Computed values

When Pca2₁ HfO2 with 6.25% La on cation sites, compensated by vacancies on 1.56% of O sites (in-plane cell vectors of the polar phase's (111) plane scaled by +1% biaxial strain, own orientation of lowest energy, one special quasi-random Hf30La2O63 cell) is calculated with DFT-LDA (remark: not checked against measurements), the energy relative to the polar orthorhombic Pca2_1 film is 0.0 meV per formula unit.

When a Zn atom (neighbours O at 1.93, 2.03, 2.09 and 2.09 Å; H at 1.74 Å; nearest metal Zn at 3.04 Å; 1.74 Å from the defect) at interstitial H (charge -1; as H on metal; nearest metals Zn at 1.7 Å, In at 1.8 Å, Zn at 2.7 Å, Zn at 2.8 Å and Zn at 3.0 Å) in a-InGaZnO (In:Ga:Zn = 2:1:3) is calculated with r2SCAN meta-GGA (remark: such values missed their lab check; a learned potential made the glass; usually not the lowest form at this charge; includes a lasting rearrangement of the glass), the ⁶⁷Zn C_Q is -8.3 MHz and the quadrupolar asymmetry is 0.58.